Simulation summary

Pt3Ge [Imma] | r2SCAN | states at the Fermi level 0.19 per eV per atom
F11 Nb2 Pb1 [Ibam] | r2SCAN | states at the Fermi level 0.10 per eV per atom
Ge3 Pt2 [Pnma] | r2SCAN | states at the Fermi level 0.21 per eV per atom
Mg1 Pd9 Ta2 [I4/mmm] | r2SCAN | states at the Fermi level 0.25 per eV per atom
N4 Nb2 Y1 [Cmcm] | r2SCAN | states at the Fermi level 0.18 per eV per atom
O6 Re1 Sr3 [P2_1/c] | r2SCAN | states at the Fermi level 0.091 per eV per atom
VRuGe [P-3m1] | r2SCAN | states at the Fermi level 0.64 per eV per atom
C3 Si3 V4 Y2 [C2/c] | r2SCAN | states at the Fermi level 0.59 per eV per atom
Mg3MnPd6 [P21/m] | r2SCAN | states at the Fermi level 0.28 per eV per atom
CuSeF [P2/m] | r2SCAN | states at the Fermi level 0.41 per eV per atom
Co1 N1 Si1 Y1 [P4/nmm] | r2SCAN | states at the Fermi level 0.45 per eV per atom
BaCaMg [P4/nmm] | r2SCAN | states at the Fermi level 0.86 per eV per atom
CaMg3Pt2 [C2/m] | r2SCAN | states at the Fermi level 0.36 per eV per atom
Ga4 Ir2 Ru1 [I4/mmm] | r2SCAN | states at the Fermi level 0.32 per eV per atom
Cu4 Ge2 Sr1 [Cmmm] | r2SCAN | states at the Fermi level 0.32 per eV per atom
Zr3Fe2Si4 [C2/m] | r2SCAN | states at the Fermi level 0.43 per eV per atom
Ga9 Y3 Zn2 [Immm] | r2SCAN | states at the Fermi level 0.23 per eV per atom
ordered Ba0.5Sr0.5Pd [Amm2] | r2SCAN | states at the Fermi level 0.14 per eV per atom
Cr1 Mg2 Pt9 [P4/mmm] | r2SCAN | states at the Fermi level 0.92 per eV per atom
C1 Dy1 Rh3 [Pm-3m] | r2SCAN | states at the Fermi level 0.097 per eV per atom
NiPd4Zn3 [P4/mmm] | r2SCAN | states at the Fermi level 0.49 per eV per atom
Hf1 Mn4 Mo1 [F-43m] | r2SCAN | states at the Fermi level 0.64 per eV per atom
Pd1 Rh2 Sn4 [C2/m] | r2SCAN | states at the Fermi level 0.32 per eV per atom
Cr1 P4 Ta1 [Cm] | r2SCAN | states at the Fermi level 0.25 per eV per atom